Task: estimate the r2SCAN result for SnSi$_4$ (I$\bar{4}$m2) (biaxially strained by +2% in the (001) plane).
Answer: calculated minimum vertical band gap 0.319 eV

Task: estimate the HSE06+D3 result for As$_2$Se$_3$ (C2/m) (P = 4.5 GPa).
Answer: calculated band-gap energy 0.8 eV
Experimentally, As2Se3 (amorphous) at ambient pressure has an optical gap of 1.8 eV (bulk glass).

Task: estimate the r²SCAN+D3(BJ) result for ZnGa$_2$SiO$_6$ (P$\bar{6}$m2) (P = 8 GPa).
Answer: volume per atom 10 A^3/atom

Q: What does PET-OMat-S (machine-learned potential) give for TiMoCo$_3$Pt$_3$ (P$\bar{4}$m2)?
A: The E$_{form}$ is -0.3 eV atom⁻¹.